Within MACE-MPA-0 (machine-learned potential), HfSnGeSiO8 (Pmmm) (remark: doubtful: the cell and its end members may not have kept one structure) is found to have an alloy formation enthalpy from the Pmmm parent compounds HfGe<sub>2</sub>SiO<sub>8</sub> and HfSn<sub>2</sub>SiO<sub>8</sub> of 35.55 meV per atom.